Simulation summary

A (110) slab of GaHfSc2 (P4/mmm) (4.5 Å film) was studied in PBEsol+SOC, where its work function equals 3.66 eV.

Zn2Sn4Cd2O7N (P1) (far pair) was studied in r2SCAN+D3(BJ), where its calculated widest gap near the Fermi level equals 0.234 eV and its calculated gap between filled and empty levels equals 0.234 eV.

Ir5Ta4Hf (P4/mmm) was studied in PBEsol (remark: without LO-TO splitting), where its highest zone-center phonon frequency equals 178 cm⁻¹.

Silicon replacing phosphorus (site 2 of 2) in Cu3P2O8 (R3) (1 in 4) was studied in HSE06 (remark: not the ground state; doubtful), where its calculated widest gap near the Fermi level equals 2.515 eV.

Copper replacing tantalum in L12 Rh3Ta (1 in 8) was studied in PET-OMat-S (machine-learned potential), where its substitution energy equals 2.97 eV.

Within SevenNet-0 (machine-learned potential), V2MnGeN (I4/mcm) (remark: doubtful: it relaxed to a cell whose proportions differ from the given one's by over 8%) is found to have an elastic Debye temperature of 390.7 K.

Hafnium replacing niobium (16-fold site) in NbBe3 (R-3m) (1 in 12) was studied in PBEsol, where its substitution energy equals 0.43 eV.

Within r²SCAN, Fe3Ni8 (C2/m) is found to have a volume of 10.9 Å³ per atom.